Calculated properties

Formula & Space group & Case & Functional & Remark & Result \\
\hline
monoclinic MgSn$_{7}$Nb$_{8}$O$_{28}$ & C2 & - & HSE06 & - & calculated E$_{gap}$ 3.52 eV \\
Ni7RuO16 & P-3m1 & - & r2SCAN+U+rVV10 & - & modulus of elasticity in shear 50 GPa; E 125 GPa \\
hexagonal Nb$_{2}$CP & P6$_{3}$/mmc & - & PBEsol & - & mean atomic volume 13.3 Å³ per atom \\
MnFeB & C2/m & - & r2SCAN & - & crystallographic density D$_{x}$ 7.14 g/cm³; signed distance to the hull of all other phases (positive above) 88 meV/atom; energy of cohesion 4.92 eV/atom; total DOS at the Fermi energy 0.39 per eV per atom \\
hexagonal Fe$_{3}$AlSi$_{2}$ & P6/mmm & - & r2SCAN & - & average energy of a set of vacancies 2.32 eV \\
gamma-Ni$_{31}$Si$_{12}$ & - & neutral vacancy on the nickel sublattice (V$_{\mathrm{Ni}}$), Ni-rich & r2SCAN & - & formation energy E$_{f}$ 0.56 eV \\
tetragonal Hf$_{2}$CuGe$_{2}$ & P4/mbm & (211) surface plane & the study of adsorption in HSE06+D4 (starting from r2SCAN's structures) & - & HSE06+D4 adsorption energy of hydrogen -1.171 eV; adsorption energy E$_{ads}$ of CO calculated using HSE06 with the D4 dispersion correction -2.22 eV; difference in adsorption energies (H minus CO) at the HSE06-D4 level 1.05 eV \\
monoclinic Sc$_{5}$O$_{7}$ & C2/m & - & r2SCAN & - & total magnetic moment per atom 0.00 Bohr magnetons per atom \\
CuIn2AsS2 & I-4m2 & interstitial Ag & the study of a defect (r2SCAN, against HSE06's band edges) & - & defect formation energy for a midgap Fermi level, minimized over the allowed atomic chemical potentials 1.13 eV; interstitial formation energy at mid-gap (elemental reference) 1.13 eV \\
rhombohedral Ba$_{3}$Au$_{2}$ & R$\bar{3}$ & - & r2SCAN+rVV10 & - & elongation of the crystal's equilibrium form 1.04; flatness of the Wulff polyhedron 1; Wulff area fraction of the main facet family 29 %; average surface energy of the equilibrium crystal shape 0.535 J m⁻²; 5 nm particle formation energy -0.476 eV/atom; ECS sphericity 0.97 \\
trigonal Mn$_{3}$Nb$_{6}$O$_{11}$ & P$\bar{3}$m1 & - & r2SCAN & - & crystallographic density D$_{x}$ 6.12 g/cm³; signed distance to the hull of all other phases (positive above) -38 meV/atom; energy of cohesion 6.33 eV/atom \\
AuY$_{5}$Te$_{4}$ & I4/m & - & r2SCAN & - & ΔE for the lowest-energy site swap of two unlike atoms -0.07 eV \\
rhombohedral CsPrS$_{2}$ & R$\bar{3}$m & - & r2SCAN, without spin-orbit coupling, over all directions & - & electron band mass 0.53 m_0 \\
monoclinic InGa$_{2}$As$_{3}$ & Cc & - & r2SCAN & - & modulus of elasticity in shear 40 GPa; E 100 GPa \\
Sc3InN2 & P63/mmc & - & the RPA on formation and cohesion (on r2SCAN's orbitals) & from fcc In & formation energy E$_{f}$ at the RPA level -1.54 eV/atom \\
tetragonal ErRhP & I4$_{1}$md & (112) surface plane & r2SCAN & - & specific surface energy 1.35 J m⁻² \\